Computed values

| crystal | symmetry | theory | bulk modulus [GPa] |
|---|---|---|---|
| Ta3S5 | P1 | DFT-r2SCAN | 98 |